First-principles data

Formula  Space group  Functional  Calculated energy gap [eV]
CsYS2  R-3m  HSE06  3.10
CsInS2  C2/c  HSE06  3.51
TlCuWS4  I-4  HSE06  2.15
Na2SnO2  C2/m  DD-r²SCANH with spin-orbit coupling  3.21